First-principles data

ErCuGe in P63mc by DFT (PBEsol) (remark: doubtful) -> DOS within ~0.2 eV of E$_{F}$ 2.268 states/eV per atom